Formula; Space group; System; Theory; Remark; Result
ordered AlAs0.5Sb0.5; P3m1, No. 156; (0001) biaxial strain, ε = -0.5%; LDA+SOC; -; "energy relative to the unstrained cell 0.588 meV/atom; mean in-plane stress, positive in tension -0.702 GPa"
Li2RbSbBr6; R-3, No. 148; (0001) biaxial strain, ε = -0.8%; PET-MAD-S 1.6 (machine-learned potential); -; "energy relative to the unstrained cell 0.489 meV/atom; mean in-plane stress, positive in tension -0.281 GPa"
SiO2; C2221; +4.5% uniaxial strain along [001]; optB88-vdW; doubtful: the cell's symmetry or starting geometry may have kept it from a lower structure; "energy relative to the unstrained cell 9.830 meV/atom; uniaxial stress, positive in tension 0.726 GPa"
Sr2Ga2Al2TeS7; Cm; -2.4% uniaxial strain along [100]; GGA-PBEsol; -; "energy relative to the unstrained cell 2.221 meV/atom; uniaxial stress, positive in tension -1.262 GPa"